DFT results

We ran ωB97M-V//ωB97X-D3(BJ) on the gas-phase electron-impact dissociative ionization WOBr4 + e⁻ → Br⁺ + WOBr3 + 2e⁻ (remark: not checked against measurements) and found that its minimum energy thermochemically required for the reaction at 0 K is 13.57 eV.
When the ionizing electron collision that splits a free CdCl molecule to give Cl + Cd⁺ + 2e is calculated with PBE0-D3(BJ)//ωB97X-D3(BJ) (remark: not checked against measurements), the minimum energy thermochemically required for the reaction at 0 K is 10.78 eV.
When the gas-phase dissociative electron attachment e⁻ + Sn(OtBu)4 → Sn(OtBu)3 + OtBu⁻ is calculated with PBE0-D3(BJ)//ωB97X-D3(BJ) (remark: not checked against measurements), the minimum energy thermochemically required for the reaction at 0 K is 1.49 eV.
We ran r2SCAN-D4//ωB97X-D3(BJ) on the gas-phase dissociative ionization e⁻ + MoO2Cl(OtBu) → MoO2Cl + OtBu⁺ (rearranged) + 2 e⁻ (remark: not checked against measurements) and found that its minimum energy thermochemically required for the reaction at 0 K is 10.31 eV.
When the gas-phase ion-pair formation e⁻ + HfCl3(dmp) → HfCl2(dmp)⁺ + Cl⁻ + e⁻ (dmp: 3-dimethylaminopropyl) is calculated with B2GP-PLYP-D3(BJ)//ωB97X-D3(BJ) (remark: not checked against measurements), the minimum energy thermochemically required for the reaction at 0 K is 7.02 eV.
We ran CCSD(T)//ωB97X-D3(BJ) on dissociative electron ionisation of an isolated ReOCl molecule into ReO⁺, atomic chlorine and 2 outgoing electrons (remark: not checked against measurements; some of this molecule's thresholds have a large triples correction; a ground state's spin is unsure) and found that its minimum energy thermochemically required for the reaction at 0 K is 13.13 eV.
When the gas-phase dissociative electron attachment e⁻ + GeCl3(NHtBu) → GeCl2(NHtBu)⁻ + Cl is calculated with ωB97M-V//ωB97X-D3(BJ) (remark: not checked against measurements), the minimum energy thermochemically required for the reaction at 0 K is 0.72 eV.
When the gas-phase dissociative ionization e⁻ + GeCl3(O2CH) → GeCl2(O2CH)⁺ + Cl + 2 e⁻ is calculated with B2GP-PLYP-D3(BJ)//ωB97X-D3(BJ) (remark: not checked against measurements), the minimum energy thermochemically required for the reaction at 0 K is 11.36 eV.